- hydroxylated monoclinic HfO₂(1̄11) surface (2.3 terminal OH/nm², 2.3 bridging OH/nm²), F atom (bonded to Hf; one of 2 alike) of intact adsorbed HfF4, coverage 0.76 per nm²: PBEsol ΔSCF on r2SCAN+rVV10 geometries (remark: not checked against measurements) ΔBE(F 1s) vs. F bonded to Hf in HfF₄(g) -3.26 eV
- Sb on Sn's site beside a vacancy of S in free-standing monolayer 1T-SnS2: rev-vdW-DF2 (remark: a lower bound, as the guest's own compounds aren't counted; not checked against measurements) neutral-state formation energy at Sn-rich chemical potentials, with solid antimony as the Sb source 1.45 eV, neutral-state formation energy at S-rich chemical potentials, with solid antimony as the Sb source 0.89 eV
- the transition state in the aqueous cleavage of the Ge-Ge bond of GeH(GeH3)(SiH3)-GeH3 (a cluster model of SiGe) by HF, 3 further explicit waters, etchant at 1 mol/L, direct path with no adduct; at this point: Ge-F forms, Ge-Ge breaks and 4 H transfers: ωB97M-V/SMD//B3LYP-D4 Wiberg bond index of the Ge–Ge bond to the leaving group 0.07, partial charge on the central Ge from IAO population analysis 0.52 e, leaving-germanium IAO charge -0.25 e, bond order (Wiberg) of the nascent Ge–F bond 0.52
- Si, defect pair of substitutional palladium and the hydrogen interstitial, net spin 0 μB at charge +1 and 1 μB at charge 0: DD-r2SCAN mass-weighted displacement ΔQ between charge states +1 and 0 2.04 amu^½ Å, largest single-atom relaxation between charge states +1 and 0 0.39 Å